an SnS-type monolayer of SnSe, at +2% strain along the armchair axis with the other axis held, relaxed from a polar start
functional: r²SCAN+rVV10
remark: not checked against measurements
smallest Sn-Se separation for Sn atoms having 5 neighbors: 2.70 angstrom
max d(Sn-Se) for CN(Sn) = 5: 3.43 angstrom